DFT results

We ran HSE06 hybrid DFT on a neutral nitrogen-site vacancy (next to 3 Ga and 1 In) in monoclinic Al2Ga3In2N7 (Cm) (42-atom supercell) and found that its calculated largest eigenvalue gap in the neighborhood of the Fermi level is 2.712 eV and its calculated HOMO-LUMO energy gap ΔE_HL is 0.000 eV. We ran r2SCAN meta-GGA on a neutral F interstitial in Si9C (I-4) (30-atom cell) and found that its calculated largest eigenvalue gap in the neighborhood of the Fermi level is 0.990 eV and its calculated HOMO-LUMO energy gap ΔE_HL is 0.000 eV. When a nickel-on-tin substitution in LN-type O3SnZn (1 of 8 replaced) is calculated with r2SCAN meta-GGA, the calculated largest eigenvalue gap in the neighborhood of the Fermi level is 1.238 eV and the calculated HOMO-LUMO energy gap ΔE_HL is 1.238 eV. When undoped O3SnZn (R3c) is measured, the band gap is 3.4 eV. We ran r2SCAN+D3(BJ) on an arsenic-on-sulfur substitution (site 2 of 2) in rhombohedral InS6Sc3 (R3) (1 of 24 replaced) and found that its calculated largest eigenvalue gap in the neighborhood of the Fermi level is 0.778 eV and its calculated HOMO-LUMO energy gap ΔE_HL is 0.778 eV. When triclinic Cd3MgS3Se (P1) is calculated with B3PW91, the calculated largest eigenvalue gap in the neighborhood of the Fermi level is 2.618 eV and the calculated HOMO-LUMO energy gap ΔE_HL is 2.618 eV. We ran r2SCANh on a neutral Cu vacancy in RbCu2Br3 (Cmcm) (24-atom cell) and found that its calculated largest eigenvalue gap in the neighborhood of the Fermi level is 2.856 eV, its calculated HOMO-LUMO energy gap ΔE_HL is 0.238 eV, its M_tot per cell is 1 Bohr magnetons and its max. atomic spin moment m_s is 0.167 Bohr magnetons. When a manganese-on-titanium substitution in beta-Al2O5Ti (Cmcm) (1 of 6 replaced) is calculated with PBE0-1/3, the calculated largest eigenvalue gap in the neighborhood of the Fermi level is 5.118 eV, the calculated HOMO-LUMO energy gap ΔE_HL is 5.118 eV, the M_tot per cell is 3 Bohr magnetons and the max. atomic spin moment m_s is 2.710 Bohr magnetons. We ran r2SCAN meta-GGA on monoclinic Bi2O2S3Sr2 (C2/m) and found that its calculated largest eigenvalue gap in the neighborhood of the Fermi level is 1.787 eV and its calculated HOMO-LUMO energy gap ΔE_HL is 1.787 eV. When a neutral Al interstitial in Ga3Al4P7 (R3) (28-atom cell) is calculated with HSE06 hybrid DFT, the calculated largest eigenvalue gap in the neighborhood of the Fermi level is 1.255 eV and the calculated HOMO-LUMO energy gap ΔE_HL is 0.000 eV. We ran HSE06 hybrid DFT on monoclinic Ag4Bi2Sb2Se7Te (P2/m) (far configuration) and found that its calculated largest eigenvalue gap in the neighborhood of the Fermi level is 0.523 eV, its calculated HOMO-LUMO energy gap ΔE_HL is 0.523 eV and its energy of the pair relative to the two isolated defects is 0.023 eV. We ran HSE06 hybrid DFT on a nickel-on-aluminum substitution in Al2O4Zn spinel (1 of 16 replaced) and found that its calculated largest eigenvalue gap in the neighborhood of the Fermi level is 2.442 eV, its calculated HOMO-LUMO energy gap ΔE_HL is 1.214 eV, its M_tot per cell is 1 Bohr magnetons and its max. atomic spin moment m_s is 0.980 Bohr magnetons. When Na substituting for Mg (site 1 of 2) in CsMgH3 (R-3m) (16.7% Na) is calculated with HSE06 hybrid DFT, the calculated largest eigenvalue gap in the neighborhood of the Fermi level is 3.342 eV, the calculated HOMO-LUMO energy gap ΔE_HL is 0.000 eV, the M_tot per cell is 1 Bohr magnetons and the max. atomic spin moment m_s is 0.091 Bohr magnetons. When a neutral antimony-site vacancy in monoclinic NSbSr2Zn (P21/m) (30-atom supercell) is calculated with r2SCAN meta-GGA, the calculated largest eigenvalue gap in the neighborhood of the Fermi level is 0.553 eV and the calculated HOMO-LUMO energy gap ΔE_HL is 0.000 eV. When a tin-on-arsenic substitution in monoclinic AsB4P2Sb (Cm) (1 of 4 replaced) is calculated with r2SCAN meta-GGA, the calculated largest eigenvalue gap in the neighborhood of the Fermi level is 0.737 eV and the calculated HOMO-LUMO energy gap ΔE_HL is 0.000 eV. We ran r2SCAN meta-GGA on a beryllium-on-cadmium substitution in ilmenite CdO3Sn (R-3) (1 of 8 replaced) and found that its calculated largest eigenvalue gap in the neighborhood of the Fermi level is 1.925 eV and its calculated HOMO-LUMO energy gap ΔE_HL is 1.925 eV. When undoped CdO3Sn (ilmenite, R-3) is measured, the band gap is 3.07 eV. We ran r2SCAN meta-GGA on a two-dimensional structure of S4TeZr and found that its calculated largest eigenvalue gap in the neighborhood of the Fermi level is 1.451 eV and its calculated HOMO-LUMO energy gap ΔE_HL is 1.451 eV.